First-principles data

crystal; symmetry; method; magnetic moment per atom [μB per atom]
monoclinic Pt₆Si₅; P2₁/m, No. 11; r2SCAN; 0.00